Computed values

| Compound | System | Functional | Remark | Result |
|---|---|---|---|---|
| t-HfO2 (100) slab in vacuum (P42/nmc, 8 cation layers) | indexed on a 3.6 × 3.6 × 5.2 Å cell, with 2 H2O taken up on each face per 37 Å² cell | one-shot HSE06 on r²SCAN+rVV10 orbitals and geometries | not checked against measurements; sensitive to the arrangement of H; the k-mesh can miss a band edge | electron affinity from the bulk CBM, averaged over both surfaces -0.15 eV |
| free-standing (001) slab of monoclinic (P21/c) ZrO2 with 3 cation layers | bare | r²SCAN+rVV10 | not checked against measurements; it may have no barrier to the lower form; only metastable; the k-mesh can miss a band edge | EA (bulk band edge, higher-vacuum-level surface) 3.53 eV; EA (bulk band edge, lower-vacuum-level surface) 3.30 eV |
| substrate-free (-201) film of beta-Ga2O3 (C2/m) made up of 6 cationic layers | indexed on a 12.2 × 3.0 × 5.8 Å cell, at -2% biaxial strain, bare | r²SCAN+rVV10 | not checked against measurements; the k-mesh can miss a band edge | electron affinity from the bulk CBM, averaged over both surfaces 5.30 eV |
| t-Hf0.5Zr0.5O2 (110) slab in vacuum (P42/nmc, 8 cation layers) | indexed on a 3.6 × 3.6 × 5.2 Å cell, Hf and Zr in alternate planes, in-plane lattice relaxed, with areas as cut, bare | one-shot HSE06 on r²SCAN+rVV10 orbitals and geometries | not checked against measurements; the k-mesh can miss a band edge | electron affinity from the bulk CBM, averaged over both surfaces 2.96 eV |
| free-standing TiO2 in the rutile structure (P42/mnm, (001) slab, thickness = 10 cation layers) | 2×2 cell, with 2 NH3 taken up on each face per 84 Å² cell | one-shot HSE06 on r²SCAN+rVV10 orbitals and geometries | not checked against measurements; sensitive to the arrangement of H; one-shot gaps come out too wide in this compound; the k-mesh can miss a band edge | electron affinity from the bulk CBM, averaged over both surfaces 2.23 eV |